ZrSn₂O₆ (space group P4₂/mnm) was studied in DFT (PBEsol), where its density equals 6.32 g/cm³ and its energy above competing phases equals 52 meV/atom.
Within DFT (r2SCAN), Li4Cu8GeSi3 (space group Pm-3m) is found to have a density of 6.10 g/cm³, an energy above competing phases of 26 meV/atom, a cohesive energy of 3.66 eV/atom and a states at Fermi level of 0.23 per eV per atom.
TlAgSc₂Te₄ (space group Cmcm) was studied in DFT (r2SCAN), where its density equals 6.41 g/cm³, its energy above competing phases equals 64 meV/atom and its cohesive energy equals 3.71 eV/atom.
BaScSnWO₅N (space group Cm) was studied in DFT (r2SCAN), where its density equals 6.93 g/cm³ and its cohesive energy equals 6.01 eV/atom.
Cs2TiSnW2O8(AsO4)2 (space group P3) was studied in DFT (r2SCAN), where its density equals 4.61 g/cm³, its energy above competing phases equals 41 meV/atom and its cohesive energy equals 5.30 eV/atom.
MgAl₂O₄ (magnesium aluminium oxide) (space group P4₁22) was studied in DFT (r2SCAN), where its density equals 3.64 g/cm³, its energy above competing phases equals 20 meV/atom and its cohesive energy equals 6.13 eV/atom. Experiment gives MgAl2O4 (Fd-3m) a cohesive energy of 6.101 eV per atom. Experiment gives MgAl2O4 (spinel, Fd-3m) a density of 3.58 g/cm³.
Ba2Ge4Te3Se7 (space group Ima2) was studied in r2SCAN+rVV10, where its density equals 5.00 g/cm³, its energy above competing phases equals 49 meV/atom and its cohesive energy equals 3.70 eV/atom.
Ag2Mg5Cd3I18 (space group C2) was studied in r2SCAN+rVV10, where its density equals 5.05 g/cm³, its energy above competing phases equals 14 meV/atom and its cohesive energy equals 2.53 eV/atom.
TiAlGe (space group Cmcm) was studied in DFT (r2SCAN), where its density equals 5.20 g/cm³, its energy above competing phases equals 46 meV/atom, its cohesive energy equals 4.50 eV/atom and its states at Fermi level equals 0.39 per eV per atom.
CaCuNiO₄ (space group Pnma) was studied in DFT (r2SCAN), where its density equals 5.43 g/cm³, its energy above competing phases equals 50 meV/atom, its cohesive energy equals 4.71 eV/atom and its states at Fermi level equals 0.30 per eV per atom.
Within DFT (PBEsol), Li6Pd2H7 (space group Fm-3m) is found to have a density of 3.55 g/cm³, an energy above competing phases of 45 meV/atom and a states at Fermi level of 0.10 per eV per atom.
Within DFT (r2SCAN), ScHfAs₂ (space group P4/mmm) is found to have a density of 7.78 g/cm³, an energy above competing phases of 20 meV/atom, a cohesive energy of 5.41 eV/atom and a states at Fermi level of 0.34 per eV per atom.
Pd5Au2O8 (space group P-1) was studied in DFT (r2SCAN), where its density equals 8.80 g/cm³, its energy above competing phases equals 46 meV/atom and its cohesive energy equals 3.73 eV/atom.
Within rVV10, In2SbTe4 (space group R-3m) is found to have a density of 6.14 g/cm³, an energy above competing phases of 34 meV/atom and a states at Fermi level of 0.32 per eV per atom.
AgO2 (space group P42/mnm) was studied in DFT (r2SCAN), where its density equals 6.70 g/cm³, its energy above competing phases equals 384 meV/atom, its cohesive energy equals 2.58 eV/atom and its states at Fermi level equals 0.35 per eV per atom.
Mg6Ti3C2O7 (space group P-3m1) was studied in DFT (r2SCAN), where its density equals 4.09 g/cm³, its energy above competing phases equals 10 meV/atom, its cohesive energy equals 5.83 eV/atom and its states at Fermi level equals 0.12 per eV per atom.
Ag₂Cd₂GaAsTe₆ (space group Cm) was studied in DFT (r2SCAN), where its density equals 5.78 g/cm³, its energy above competing phases equals 41 meV/atom and its cohesive energy equals 2.54 eV/atom.
Cs2NaZrTeI5 (space group I4) was studied in r2SCAN+rVV10, where its density equals 4.54 g/cm³, its energy above competing phases equals 73 meV/atom and its cohesive energy equals 3.25 eV/atom.
Within DFT (r2SCAN), Zn₃BeSe₄ (space group R3m) is found to have a density of 5.06 g/cm³, an energy above competing phases of 31 meV/atom and a cohesive energy of 3.13 eV/atom.
half-Heusler ScNiSb was studied in DFT (r2SCAN), where its density equals 6.67 g/cm³, its energy above competing phases equals -239 meV/atom and its cohesive energy equals 4.73 eV/atom.
Within DFT (r2SCAN), Pt₂Ag₂Be (space group P6₃/mmc) is found to have a density of 13.95 g/cm³, a cohesive energy of 4.50 eV/atom and a states at Fermi level of 0.33 per eV per atom.
Within DFT (r2SCAN), Sc₆In₄S₁₃ (space group C2/m) is found to have a density of 3.48 g/cm³ and an energy above competing phases of 39 meV/atom.
Within r2SCAN+rVV10, ordered Cd₀.₅Zn₀.₅S (space group I4̄2d) is found to have a density of 4.57 g/cm³, an energy above competing phases of 6 meV/atom and a cohesive energy of 3.15 eV/atom.
Within r2SCAN+rVV10, ordered Sr₁.₅Ca₁.₅Sn₀.₅Ge₀.₅S₄ (space group R3m) is found to have a density of 3.47 g/cm³, an energy above competing phases of 31 meV/atom and a cohesive energy of 4.74 eV/atom.
W2Si3As3Se4 (space group P-6) was studied in r2SCAN+rVV10, where its density equals 6.05 g/cm³, its energy above competing phases equals 44 meV/atom and its cohesive energy equals 4.60 eV/atom.
Within r2SCAN+rVV10, Li₃Hf₃Ta₂Co₅Ge₅ (space group C2) is found to have a density of 10.53 g/cm³, an energy above competing phases of 34 meV/atom and a cohesive energy of 5.31 eV/atom.
Within r2SCAN+rVV10, TiSnSi₂Se₆ (space group R3) is found to have a density of 4.67 g/cm³ and a cohesive energy of 4.09 eV/atom.
Within DFT (r2SCAN), LiPt₂In₂Sn (space group P6₃/mmc) is found to have a density of 11.05 g/cm³, a cohesive energy of 4.05 eV/atom and a states at Fermi level of 0.288 per eV per atom.
Within DFT (r2SCAN), CoNiBe2 (space group I4/mmm) is found to have a density of 6.60 g/cm³, an energy above competing phases of -5 meV/atom, a cohesive energy of 4.60 eV/atom and a states at Fermi level of 0.33 per eV per atom.
Within DFT (r2SCAN), Al₂Sn₃F₁₂ (space group P3̄m1) is found to have a density of 4.60 g/cm³ and a cohesive energy of 4.63 eV/atom.
Within r2SCAN+U, NaAgCu₂O₄ (space group P2/m) is found to have a density of 5.92 g/cm³, an energy above competing phases of 51 meV/atom and a states at Fermi level of 0.26 per eV per atom.
K₁₁In(PO₄)₄ (space group P1) was studied in r2SCAN+rVV10, where its density equals 2.95 g/cm³, its energy above competing phases equals 20 meV/atom and its cohesive energy equals 4.63 eV/atom.